{"formula": "MgLa3O", "sg": "Pm-3m", "xc": "DFT-PBEsol", "density of states N(E) averaged over approximately E_F ± 0.4 eV [states/eV per atom]": 0.853}
{"formula": "hexagonal Mg9Si5", "sg": "P6_3/m", "case": "Ru(Si) (site 1 of 3), 1 in 10", "xc": "r²SCAN+D3(BJ)", "density of states N(E) averaged over approximately E_F ± 0.4 eV [states/eV per atom]": 0.288}
{"formula": "cubic Bi2Rh3S2", "sg": "I2_13", "case": "Br(S), 1 in 8", "xc": "r²SCAN+SOC", "density of states N(E) averaged over approximately E_F ± 0.4 eV [states/eV per atom]": 0.535}
{"formula": "tetragonal AlCu2Ni", "sg": "I-4m2", "xc": "HSE12s", "density of states N(E) averaged over approximately E_F ± 0.4 eV [states/eV per atom]": 0.298}
{"formula": "orthorhombic CuLa2Pt4Si3", "sg": "C222", "case": "neutral V(La), 40-atom cell", "xc": "DFT-HSE06", "density of states N(E) averaged over approximately E_F ± 0.4 eV [states/eV per atom]": 0.435}
{"formula": "α-bismuth", "case": "Pb(Bi), 1 in 32", "xc": "DFT-HSE06", "remark": "doubtful", "density of states N(E) averaged over approximately E_F ± 0.4 eV [states/eV per atom]": 0.201}
{"formula": "tetragonal AlGaPt6", "sg": "I-42m", "xc": "DFT-PBEsol", "density of states N(E) averaged over approximately E_F ± 0.4 eV [states/eV per atom]": 0.521, "ΔH_mix relative to Pt3Al (I4/mcm) and Pt3Ga (I4/mcm) [meV/atom]": 1.892}
{"formula": "trigonal Mo2S3Se5Ta2", "sg": "P3m1", "case": "neutral S(Mo) (site 1 of 2), 36-atom cell", "xc": "HISS", "density of states N(E) averaged over approximately E_F ± 0.4 eV [states/eV per atom]": 0.381}
{"formula": "NbWS2Se2", "sg": "P3m1", "case": "neutral Se vacancy (site 4 of 4), 48-atom cell", "xc": "optB88-vdW", "density of states N(E) averaged over approximately E_F ± 0.4 eV [states/eV per atom]": 0.335}
{"formula": "rhombohedral As3SbTe4Y8", "sg": "R-3m", "case": "neutral V(Te) (site 1 of 2), 32-atom cell", "xc": "r²SCAN+SOC", "density of states N(E) averaged over approximately E_F ± 0.4 eV [states/eV per atom]": 0.394}
{"formula": "tetragonal Fe5MnNi6", "sg": "P4/mmm", "case": "Co(Ni) (site 1 of 3), 16.7% Co", "xc": "OFR2", "density of states N(E) averaged over approximately E_F ± 0.4 eV [states/eV per atom]": 0.815, "electron spin polarization in an energy window around E_F [%]": -57.72, "total spin magnetic moment of the cell [μB]": 22.54, "maximum local spin moment [μB]": 3.542}
{"formula": "HfZrTiTe6", "sg": "P3m1", "case": "Ta substituting for Hf, 1 in 4", "xc": "rVV10", "density of states N(E) averaged over approximately E_F ± 0.4 eV [states/eV per atom]": 0.460}